Computed values

Within DFT-HSE06, interstitial B near the interface of amorphous Al2O3 on amorphous InGa3Zn2O8 (1.4 Å into the amorphous InGa3Zn2O8 from interface 2, bonded to 4 O at charge +3, bonded to 1 Ga + 2 O at charge +1) (remark: one site in one model; one charge is only metastable; includes a wider rearrangement of the stack; not converged with the cell's size; an unsure charge correction; its depth differs with its charge; this method missed its lab check) is found to have an ε(+3/+2) − E_VBM, a-InGa3Zn2O8 of 5.55 eV, a depth of the (+3/+2) defect level below the conduction band edge of amorphous InGa3Zn2O8 of -2.69 eV, an ε(+3/+2) − E_VBM, a-Al2O3 of 5.17 eV and a depth of the (+3/+2) defect level below the conduction band edge of amorphous Al2O3 of 0.27 eV.

Within DFT-HSE06, Ca on the Ga site complexed with Fe on the Ga site (CaGa–FeGa) in GaN (gallium mononitride) (charge -1, spin 5/2, about Cs symmetry, nucleus: Ca with 4 N at 2.22 to 2.24 Å, part of the defect, 3.17 Å from the atom with the most spin) (remark: the isotropic part lacks core polarization) is found to have a ⁴³Ca hyperfine tensor eigenvalue of smallest absolute value of -0.26 MHz, a ⁴³Ca hyperfine tensor eigenvalue of intermediate absolute value of -0.49 MHz and a largest principal ⁴³Ca hyperfine interaction constant by absolute value of -0.89 MHz.

Within DD-PBE0 on HSE06 geometries, Pt on Si's site next to Zn on Si's site in diamond cubic Si (Fd-3m) (charge -1, spin 1/2, about Cs symmetry, nucleus: Si with 4 Si at 2.36 Å, 5.99 Å from the atom with the most spin, mean of 2 alike) (remark: sensitive to the k-mesh) is found to have a net unpaired spin inside the atomic Voronoi polyhedron of 0.018 electrons.

Within DFT-r2SCAN, an O atom (bonded to 1 In and 2 Ga; 2.68 Å from the defect) at an O vacancy holding one H (charge -1; as H on metal; the missing O was bonded to 3 In and 1 Ga; nearest metals Ga at 1.9 Å, In at 2.4 Å, In at 2.6 Å, In at 2.7 Å and In at 3.1 Å) in a-InGaO (In:Ga = 1:1) (remark: not checked against measurements; a learned potential made the glass; it may ionize in a larger cell; metals trap two of the electrons, and in HSE06 such forms are almost never as stable as charge +1; includes a lasting rearrangement of the glass; without the cell's charged background, about 0.2 eV higher per unit of positive charge; with the core hole its sign may differ) is found to have an initial-state O 1s binding energy relative to the average for oxygen in the defect-free film of -0.05 eV and a ΔEB(O 1s, initial state) with respect to the same site in the defect-free cell of 0.01 eV.